1. TaKB₂O₆ (#36): r²SCAN weighted surface energy γ̄ (Wulff shape) 0.30 J/m2, percentage area of the main crystallographic form in the equilibrium habit 72 %, flatness of the crystal's equilibrium form 4.59
2. GeW19O60 (P1): r2SCAN+U atomic volume 13.3 A^3/atom
3. IrLi₂ (#194): r²SCAN mass density 7.86 g/cc, decomposition energy (negative if stable) 107 meV per atom, cohesive energy 3.58 eV atom⁻¹, DOS(EF) 0.52 per eV per atom
4. MgP₂ (#92): the study of doping limits (r2SCAN, against HSE06's band edges) p-type doping limit relative to the valence band maximum 0.04 eV, n-type doping limit (E_CBM − EF) -0.26 eV, higher of the two doping limits, each measured into the gap from its band edge 0.04 eV
5. In₂SeS₂ (#164): r²SCAN shear modulus G 13 GPa, elastic modulus (E) 32 GPa
6. ThCuLuS₄(111) surface (#91): r²SCAN (remark: perhaps lowered by a distortion) specific surface energy 0.69 J/m2
7. Si₃AsN₃(101̄0) surface (#186): r²SCAN depth of the valence band maximum below the vacuum level in semilocal DFT 5.83 eV, depth of the conduction band minimum below the vacuum level in semilocal DFT 3.51 eV
8. MnSn2S2Cl2 (C2/m): r2SCAN+rVV10 atomic volume 25.1 A^3/atom
9. AlGaO₃ (#161), F interstitial (Fᵢ): the study of a defect (r2SCAN, against HSE06's band edges) energy of formation of the defect with the Fermi energy at the gap centre, in the growth limit that favours it 4.65 eV, F_i formation energy (EF at midgap, elemental F reference) 1.69 eV
10. CuPt-type Ga₂SbAs: r²SCAN mass density 5.40 g/cc, decomposition energy (negative if stable) 40 meV per atom, cohesive energy 3.07 eV atom⁻¹, DOS(EF) 0.01 per eV per atom
11. YMgAlGeO6 (C2/c): r²SCAN shear modulus G 86 GPa, elastic modulus (E) 217 GPa
12. Sc₄As₃Se (#139): r²SCAN net magnetization 0.00 μB/atom
13. Ca₇AgGe₇PF₄₈ (#146): HSE calculated band gap Eg 5.08 eV
14. Al₃Nb₃C (#227): r²SCAN atomic volume 14.7 A^3/atom
15. Li2BaAl2O2N2 (P4/m): r²SCAN shear modulus G 69 GPa, elastic modulus (E) 169 GPa
16. Si₆O₂₅P₅ (#1): r²SCAN shear modulus G 64 GPa, elastic modulus (E) 153 GPa
17. CdY₂Se₄(001) surface (#62): r2SCAN+rVV10 (remark: perhaps lowered by a distortion) specific surface energy 0.74 J/m2
18. Ti8O15 (C2/m): GGA-PBEsol ΔEf -3.10 eV atom⁻¹; vs lab value: Ti8O15 (P-1): formation enthalpy -7105 kJ/mol (298 K)
19. WTiAs₄ (#12): r²SCAN ΔEf -0.43 eV atom⁻¹
20. ZnCd₆Sb₂Te₄(001) surface (#14): r2SCAN+rVV10 VBM depth below vacuum 4.75 eV
21. delafossite AlCuO₂ (#166): GGA-PBEsol shear modulus G 83 GPa, elastic modulus (E) 217 GPa
22. TiSeS (#164): r2SCAN+rVV10 ΔEf -1.41 eV atom⁻¹
23. Hg5Cd12GeSe6S12 (Cm): r2SCAN+rVV10 atomic volume 26.3 A^3/atom
24. Co5Al3 (P4/mmm): r²SCAN largest atomic magnetic moment 2.20 μ_B, saturation magnetisation μ_0M_s 0.76 T, absolute value of the spin polarization at EF 6 %, FM stabilisation energy against the most favourable competing order 16 meV per magnetic atom
25. W₂KO₄F₅ (#15): HSE06+D3 calculated band gap Eg 4.44 eV
26. In₃PtRh₂ (#71): r²SCAN B0 168 GPa
27. TiMn₂O₅ (#63): r2SCAN+U ΔEf -2.44 eV atom⁻¹
28. orthorhombic TaLaO₄: r²SCAN mass density 7.76 g/cc, decomposition energy (negative if stable) -49 meV per atom, cohesive energy 7.39 eV atom⁻¹
29. Sr₂LiSiH (#194): HSEsol calculated minimum direct energy gap 1.12 eV, mass density 3.10 g/cc, decomposition energy (negative if stable) 99 meV per atom
30. Ca2Be(SeO4)F4 (I-4m2): r²SCAN shear modulus G 32 GPa, elastic modulus (E) 85 GPa
31. PtThGe (#216): r²SCAN ΔEf -1.08 eV atom⁻¹
32. PtTeO₃ (#12): HSE06+D3 ΔEf -0.65 eV atom⁻¹